## CuAu-type As2GaIn, Hg replacing Ga (HgGa), In and Ga in alternate (001) planes (the real alloy is mostly random), charge -1, atom: As with 1 Ga at 2.42 Å, 2 In at 2.59 Å and 1 Hg at 2.63 Å, 2.6 Å from the defect
r2SCAN ΔSCF results
remark: such values missed their lab check; one k-point can split like atoms by about 0.3 eV
As 3d core-level shift (CLS) referenced to the ideal bulk crystal: -0.50 eV
initial-state contribution to the As 3d core-level shift relative to the perfect crystal: -0.46 eV
final-state contribution to the As 3d core-level shift relative to the perfect crystal: -0.04 eV

## Al2O3 on As-terminated In0.5Ga0.5As(001), added As atom (bonded to 3 As at 2.46 to 2.48 Å; 8.1 Å into the In0.5Ga0.5As from the interface) at As on Ga's site with added H (charge +1; 8.8 Å into the In0.5Ga0.5As from the interface) in a stack
r2SCAN ΔSCF on HSE06 geometries results
remark: atoms' shifts narrowly missed their lab check; one small model of the interface; the alloy is an ordered stand-in
As 3d binding energy shift referenced to the average in the interior of defect-free In0.5Ga0.5As: 1.33 eV

## gallium arsenide, H–Mg complex (H_{i}–Mg_{Ga}), charge 0, atom: As with 1 H at 1.52 Å and 3 Ga at 2.46 to 2.49 Å, 1.5 Å from the defect
PBEsol ΔSCF on r2SCAN geometries results
remark: such values missed their lab check; one k-point can split like atoms by about 0.3 eV
As 3d core-level shift (CLS) referenced to the ideal bulk crystal: 0.59 eV

## tetragonal germanium dioxide, Sb–As complex (SbGe–AsGe), charge 0, atom: As with 6 O at 1.91 to 2.14 Å, part of the defect
r2SCAN ΔSCF results
remark: such values missed their lab check
ΔEB(As 3d) relative to As_Ge (q = +1): -2.56 eV
initial-state contribution to the As 3d core-level shift relative to substitutional As on the Ge site in charge state +1: -2.83 eV
final-state component of the As 3d CLS (vs. As_Ge with q = +1): 0.27 eV

## aluminum arsenide, Cu replacing Al (CuAl), charge -2, atom: As with 1 Cu at 2.39 Å and 3 Al at 2.41 Å, 2.4 Å from the defect
r2SCAN ΔSCF results
remark: such values missed their lab check; one k-point can split like atoms by about 0.3 eV
As 3d core-level shift (CLS) referenced to the ideal bulk crystal: -1.19 eV
initial-state contribution to the As 3d core-level shift relative to the perfect crystal: -1.14 eV
final-state contribution to the As 3d core-level shift relative to the perfect crystal: -0.05 eV